Computed values

compound	space group	case	theory	remark	γ_surf [J m-2]
Nb2Fe3Al (10-13) surface	P63/mmc, No. 194	-	DFT-r2SCAN	-	2.64
VCo3Pd2 (0001) surface	P-62m, No. 189	-	DFT-r2SCAN	-	1.93
MgGaBi (11-20) surface	P3m1, No. 156	-	r²SCAN+rVV10	-	0.30
Ba(O2)Cl (112) surface	P-4m2, No. 115	-	DFT-r2SCAN	-	0.12
LiBe4In4Al5Si6N20 (110) surface	Pc, No. 7	-	DFT-r2SCAN	may be polar	2.07
CuAl2PN4 (210) surface	Pc, No. 7	-	DFT-r2SCAN	may be polar	2.11
KLaAg6Sc3TaO12 (10-10) surface	P312, No. 149	-	DFT-r2SCAN	may be polar	0.87
VO (vanadium monoxide)	C2/m, No. 12	(20-1) surface plane	DFT-r2SCAN	-	1.45
Cu2MgSiTe4 (001) surface	I-42m, No. 121	-	DFT-r2SCAN	may be polar	0.86
BaTaO2N (barium tantalum oxynitride)	Pmc21, No. 26	(120) surface plane	r²SCAN+rVV10	-	1.52
Fe9Si (112) surface	I41/a, No. 88	-	DFT-r2SCAN	-	2.55
Co2Si	I4/mcm	(211) surface	DFT-r2SCAN	-	2.13
RuO2	P42/mnm	(100) surface	DFT-PBEsol	-	1.66
Sc3Fe2RuGa9	P4/mmm	(111) surface	DFT-r2SCAN	-	1.49
Ba2Sr2Mn2TaSbO11F (101) surface	I41, No. 80	-	DFT-r2SCAN	may be polar	1.03
K2Sb2Te3 (01-12) surface	R-3m, No. 166	-	r²SCAN+rVV10	perhaps lowered by a distortion	0.08
La3BiS3	R3c	(11-20) surface	r²SCAN+rVV10	-	1.01
SrMnO2 (20-21) surface	P3m1, No. 156	-	r²SCAN+U	may be polar	0.75
Os2TaAl (331) surface	Fm-3m, No. 225	-	DFT-r2SCAN	-	3.46
NiRh4In3 (211) surface	Im-3m, No. 229	-	DFT-PBEsol	-	1.83
Fe4CoB3 (110) surface	I4/mcm, No. 140	-	DFT-PBEsol	-	3.32
Fe6BeSi (10-10) surface	P-6m2, No. 187	-	DFT-r2SCAN	-	2.07
MnAl3N4 (10-1) surface	Cm, No. 8	-	DFT-r2SCAN	-	2.24
GeSiH2 (210) surface	P213, No. 198	-	DFT-r2SCAN	-	0.53
Li2Cu5AsCl (001) surface	P4/nmm, No. 129	-	DFT-r2SCAN	-	0.20
As4Te4 (011) surface	P21/c, No. 14	-	r²SCAN+rVV10	-	0.19
Li2VN2	P42/nmc	(103) surface	DFT-r2SCAN	-	0.68
Na4CdO3 (10-1) surface	Cc, No. 9	-	r²SCAN+rVV10	may be polar	0.75
ZrTaN3 (100) surface	Pnma, No. 62	-	DFT-r2SCAN	-	1.68
Sc5Zr2S8 (110) surface	I4/mmm, No. 139	-	r²SCAN+rVV10	-	0.83
B8 manganese monoxide (10-11) surface	-	-	r²SCAN+U	-	1.12
Ni5SiB2 (001) surface	I4/mcm, No. 140	NSP calculation	DFT-r2SCAN	-	2.09